{"formula": "SiHOCH3* → SiOCH3* + H* elementary reaction on Si-terminated ZrSi2 ((021) facet, axes c < a < b)", "xc": "r2SCAN+rVV10//rev-vdW-DF2", "remark": "not checked against measurements", "surface reaction energy ΔE, each adsorbate in its own cell [eV]": -0.69}
{"formula": "reaction Ru(EtCp)2* → Ru(cyclo[C(CH2CH3)CCHCHCH])(EtCp)* + H* on Ru(10-15) precovered with 5.9 O per nm²", "case": "1.69 nm² of surface per periodic cell", "xc": "rev-vdW-DF2", "remark": "this method missed its lab check on clean surfaces' barriers; the layer rearranges into a higher form than its reference, and a lower one may exist; an adsorbate's ring lies on the surface, and has nearly left its metal; an adsorbed state may be short-lived; the search may have missed a lower arrangement of the layer", "Ea from the adsorbed reactant [eV]": 0.75}
{"formula": "bare GaN(10-10) surface", "case": "ordered monolayer of the thiol C2H6S (R-SH → RS* + H*, R = ethyl, H* on a surface anion), 3.04 molecules/nm², 1 per cell", "xc": "rev-vdW-DF2", "number of adsorbate–surface bonds averaged over the molecules [per molecule]": 1, "S_ads–Ga_surf bond distance [Å]": 2.25}
{"formula": "bare (0001) β-Si3N4", "case": "F atom (bonded to Si of the surface; F-surface Si 1.61 Å) of reacted MoF6 (split into F3Mo (on N) and 3 × F (on Si)), surface coverage 0.67 nm⁻²", "xc": "HSE06 ΔSCF on r2SCAN+rVV10 geometries", "remark": "not checked against measurements; the surface is metastable, as it has a lower form; other products may be lower", "EB(F 1s) − EB(F 1s, F bonded to Mo in MoF6 gas) [eV]": -1.24}
{"formula": "Ga–O bond scission in Ga(OH)2(H2O)–OZn(OH)(H2O)2 (cluster model of In-, Ga-, Zn- or Sn-based oxides like IGZO or ITO) by H3PO4 in water", "case": "3 addl. explicit H2O, 1 M etchant, alt. path (not lowest found), ligand association at the metal first", "xc": "PBE0-D3(BJ)/SMD//B3LYP-D4", "remark": "this method missed its lab check; the metal has fewer neighbors than in many solids, so may react far more easily than its film; the metal may hold too few waters; ωB97M-V's barriers on metals are below measured ones; forms with a further bridge, which can be much lower, were left out", "overall free-energy barrier ΔG‡ (25 °C, largest climb from the reactants or any earlier minimum) [kJ mol⁻¹]": 49.3}
{"formula": "(101) surface of α-cristobalite SiO2 with 4.9 Q³ silanols/nm²", "case": "gain peak (mostly the scissor of OH2 bonded to Y) in the infrared difference spectrum (after less before, reacting groups only, field normal to the surface, 20 cm-1 line width) of the step Y-O-H* + HfCl4 → Y-O-HfCl3* + HCl (earlier: YCp3 binds at O-H and loses Cp as CpH, then H2O replaces the grafted group's Cp with OH, releasing CpH (twice)), cell covering 1.6 square nanometres", "xc": "r2SCAN+rVV10", "remark": "such values missed their lab check in r2SCAN+rVV10; one OH had gained or lost an atom beforehand, which the equation doesn't show; noisy force constants; the product may have lower forms", "harmonic wavenumber [cm^-1]": 1641}
{"formula": "rutile GeO2", "sg": "P42/mnm", "case": "Zn on Ge's site, charge 0, spin 1, about Cs symmetry, nucleus: O with 2 Ge at 1.82 to 1.87 Å and 1 Zn at 1.94 Å, 2.52 Å from the atom with the most spin", "xc": "r2SCAN on HSE06 geometries", "remark": "in a test radical the isotropic part was over 25% off the all-electron value", "¹⁷O hyperfine coupling (Axx + Ayy + Azz)/3 [MHz]": -19.3, "anisotropic ¹⁷O hyperfine coupling constant b (A∥ = a + 2b) [MHz]": -10.4}
{"formula": "alpha-Al2O3", "sg": "R-3c", "case": "Ge on Al's site next to Hf on Al's site, charge +1, spin 1/2, about C3 symmetry, nucleus: Hf with 6 O at 2.03 to 2.06 Å, part of the defect, 2.78 Å from the atom with the most spin", "xc": "DD-PBE0 on HSE06 geometries", "remark": "this charge is never the stable one; the isotropic part lacks core polarization", "¹⁷⁷Hf isotropic hyperfine parameter a_iso [MHz]": -16.4, "dipolar ¹⁷⁷Hf hyperfine coupling constant T (A∥ = a_iso + 2T) [MHz]": 0.39}
{"formula": "monoclinic HfO2", "sg": "P21/c", "case": "Lu on Hf's site next to a vacancy of O, charge 0, spin 1/2, on the O site with 3 Hf at a mean 2.08 Å, about C1 symmetry, nucleus: O with 3 Hf at 2.04 to 2.17 Å, 3.73 Å from the atom with the most spin", "xc": "r2SCAN on HSE06 geometries", "remark": "in a test radical the isotropic part was over 25% off the all-electron value", "¹⁷O hyperfine coupling (Axx + Ayy + Azz)/3 [MHz]": -10.2, "anisotropic ¹⁷O hyperfine coupling constant b (A∥ = a + 2b) [MHz]": -1.94}
{"formula": "amorphous oxide with a metal composition of In:Ga:Zn = 1:1:4", "case": "O atom (bonded to 2 In and 2 Zn; 3.45 Å from the defect) at an O vacancy (charge +2; the missing O was bonded to 2 In and 2 Zn; nearest metals Zn at 2.2 Å, Zn at 2.2 Å, Ga at 2.7 Å, In at 2.8 Å and In at 2.9 Å)", "xc": "HSE06 on r2SCAN geometries", "remark": "such values missed their lab check; a learned potential made the glass", "oxygen-17 quadrupolar coupling C_Q [MHz]": -2.90}
{"formula": "bare Pd(111)", "case": "surface Pd atom (bonded to 9 Pd, and to Co of the adsorbate; 0.1 Å above the adsorbate-free surface's top heavy atom; one of 2 alike) beside the adsorbed product of the step CoCp(CO)2 → Co(C5H5)(CO)* + CO*, coverage 0.95 per nm²", "xc": "r2SCAN on r2SCAN+rVV10 geometries", "remark": "may be in another magnetic state; the product may have lower forms", "Pd Bader charge (ground state) [e]": -0.06, "net Bader charge of the core-ionized palladium atom, core-hole charge included [e]": 0.12, "spread of initial-state Pd 3d5/2 binding-energy shifts over like sites (maximum minus minimum) [eV]": 0.08}
{"formula": "gas-phase reaction ZnCl2 + (CH3)2NNH2 → Zn(CH3N(CH3)NH)Cl + HCl", "xc": "collision-limit rate theory on PW6B95-D3(BJ)//ωB97X-D3(BJ)", "remark": "the same calculation in ωB97M-V missed its lab check on rates; no saddle was found, and the real rate may be far lower", "log10 rate constant (upper bound, cm3 molecule-1 s-1, 100 °C, high-P limit)": -24.1, "log10 rate constant (upper bound, cm3 molecule-1 s-1, 200 °C, high-P limit)": -21.0, "log10 rate constant (upper bound, cm3 molecule-1 s-1, 300 °C, high-P limit)": -19.0, "log10 rate constant (upper bound, cm3 molecule-1 s-1, 400 °C, high-P limit)": -17.6}
{"formula": "anatase (titanium dioxide)", "case": "Co replacing Ti, charge +2, spin 3/2, about C1 symmetry, nucleus: Co with 6 O at 1.76 to 1.93 Å, part of the defect and with the most spin", "xc": "DD-PBE0 on HSE06 geometries", "remark": "transition-metal guests' couplings missed their lab check; a lower, rearranged state exists; the orbital term is left out, and may be large", "A_iso(⁵⁹Co) [MHz]": -76.0, "anisotropic ⁵⁹Co hyperfine parameter b (A∥ = a + 2b) [MHz]": -36.3}
{"formula": "rhenium (Re)", "sg": "P63/mmc", "case": "substitutional Ir solute on the Re site at the (0001) deformation fault (I2)", "xc": "DFT (r2SCAN)", "Bader charge on Ir at the site closest to the fault plane [e]": -0.79, "nearest-neighbor distance of Ir on the site nearest the fault plane [Å]": 2.732, "Bader charge of Ir far from the fault [e]": -0.79, "shortest interatomic distance to Ir at a site far from the fault [Å]": 2.719, "defect relaxation volume away from the fault, in the bulk-like region [Å³]": -0.9}
{"formula": "hydrogen-terminated silicon (100)-(2×1) with one hydrogen atom at each end of every dimer", "case": "band of the antisymmetric Hf-O stretch of O bonded to C and Hf (mixed with the O-C stretch of CH3 bonded to O; one mode per cell) at the reacting site after the step Si-H* + Hf(OMe)4 → Si-Hf(OMe)3* + MeOH, cell covering 1.2 square nanometres", "xc": "DFT-PBEsol", "remark": "the product may have lower forms", "harmonic wavenumber [cm^-1]": 501}
{"formula": "H interstitial near the o-HfO2(100)/a-Al2O3 interface", "case": "1.5 Å into the orthorhombic HfO2 from interface 1, bonded to 1 Hf + 1 O at charge +1, bonded to 2 Hf at charge -1", "xc": "HISS", "remark": "one site in one model; a metastable level in HSE06; the H stays a proton, with its electrons on the stack's own atoms; the same calculation in HSE06 missed its lab check", "defect charge transition energy (+1/0) above the valence band edge of orthorhombic HfO2 [eV]": 6.25, "defect charge transition energy (0/-1) above the valence band edge of orthorhombic HfO2 [eV]": 3.08}
{"formula": "gas-phase abstraction Cu(iPr-amd) + CH3 → Cu(CH3CH(CH2)NC(CH3)NCH(CH3)CH3) + CH4", "case": "iPr-amd: N,N'-diisopropylacetamidinate", "xc": "ωB97X-D3(BJ)", "ΔS of reaction at 1 bar and 298 K [J/(mol K)]": -14.1}
{"formula": "the reaction ZrBr2* → ZrBr* + Br* on Al-terminated D023-ZrAl3(110)", "xc": "rev-vdW-DF2", "remark": "the saddle has no imaginary mode on a rigid slab", "Zr-Br bond length in the transition state (breaking bond) [Å]": 3.77, "net adsorbate charge at the transition state from Bader analysis [e]": -0.24, "E_ZPE(TS) − E_ZPE(IS) [eV]": 0.00}
{"formula": "interstitial carbon close to the interface of nitridated SiO2 on the polar faces of 4H-SiC", "case": "0.4 Å into the 4H-SiC from interface 1, the Si face, (0001), of 4H-SiC against nitrided SiO2, bonded to 4 Si at charge +2, bonded to 4 Si at charge -2", "xc": "hybrid DFT (HSE06)", "remark": "one site in one model; the defect moves or rebonds away from this site", "total spin magnetic moment (q = -1) [Bohr magnetons]": 1, "closest-neighbor bond length of the C atom, to Si, charge state -1 [Å]": 1.859, "net atomic charge on the C atom from IAO population analysis, charge state -1 [e]": -1.06, "highest Hirshfeld atomic spin density, on C, q = -1 [Bohr magnetons]": 0.46}
{"formula": "amorphous Ga-Zn-O with Ga:Zn = 1:5", "case": "Zn atom (neighbours O at 1.86 and 1.94 Å; H at 1.65 Å; nearest metal Ga at 2.68 Å; 1.58 Å from the defect) at an O vacancy holding one H (charge 0; as H on metal; the missing O was bonded to 1 Ga and 3 Zn; nearest metals Zn at 1.6 Å, Ga at 1.9 Å, Zn at 2.3 Å, Zn at 2.3 Å and Ga at 3.2 Å)", "xc": "LAK on r2SCAN geometries", "remark": "not checked against measurements; a learned potential made the glass; it may ionize in a larger cell; the isotropic part lacks core polarization; this form is never the stable one in HSE06", "isotropic ⁶⁷Zn hyperfine coupling constant [MHz]": -48.0, "zinc-67 principal hyperfine parameter A of smallest magnitude [MHz]": -41.0, "intermediate-magnitude ⁶⁷Zn A-tensor principal component [MHz]": -46.8, "principal value of A(⁶⁷Zn) with the largest magnitude [MHz]": -56.2}
{"formula": "bixbyite indium oxide", "case": "Hf–Mg defect pair (Hf_{In}–Mg_{In}), q = 0, sites: In (6 O at 2.13–2.23 Å) and In (6 O at 2.18 Å)", "xc": "DFT (r2SCAN)", "Q_O (Bader, single atom at r = 3.6 Å from the defect centre) [e]": -1.32, "Q_In (Bader, single atom at r = 4.3 Å from the defect centre) [e]": 1.92, "Q_In (Bader, single atom at r = 4.4 Å from the defect centre) [e]": 1.92, "Q_In (Bader, single atom at r = 4.9 Å from the defect centre) [e]": 1.92}
{"formula": "Ti2CN", "sg": "I41/amd", "case": "vacancy-assisted Cr migration, ordered alloy, substitutional on the Ti site, paired with a Ti vacancy", "xc": "PBEsol on r2SCAN geometries", "remark": "not checked against measurements", "Eb(solute–vacancy), with Eb > 0 for attraction [eV]": 0.17}
{"formula": "gaseous ZnFBr", "case": "name: bromofluorozinc", "xc": "binary-encounter-Bethe (BEB) theory on G0W0 levels//ωB97X-D3(BJ)", "remark": "not checked against measurements", "total ionisation cross section σ_ion for 100 eV electrons [Å²]": 7.82, "total ionisation cross section σ_ion for 200 eV electrons [Å²]": 6.72, "total ionisation cross section σ_ion for 500 eV electrons [Å²]": 4.37, "total ionisation cross section σ_ion for 1000 eV electrons [Å²]": 2.81}
{"formula": "Hf on Si's site near the interface of monoclinic HfO2(001) on amorphous SiO2", "case": "0.9 Å into the amorphous SiO2 from interface 2, at a site bonded to 4 O", "xc": "TASK", "remark": "one site in one model; the same calculation in HSE06 missed its lab check", "effective correlation energy U_eff at charge state -1 [eV]": 0.75}